diamond-cubic germanium, F_i-V_Ge associate, experimental lattice constant, charge state -1, C1 symmetry (close to Cs); HSE06 (remark: the ground state's spin is unsure; another spin is lower in r2SCAN); bond length F-Ge (at the defect, 64-site cell, one k-point) 1.793 Å